First-principles data

At the HSE level, the C-for-Si substitution in the near-interface region of SiO2 on polar-oriented 4H-SiC (0.8 Å into the 4H-SiC from interface 1, the Si face, (0001), of 4H-SiC against SiO2, at a site bonded to 3 C + 1 O) (remark: one site in one model; this method missed its lab check) shows a C-13 Fermi-contact coupling constant of the atom with the highest spin density, charge state -1 of 125.3 MHz.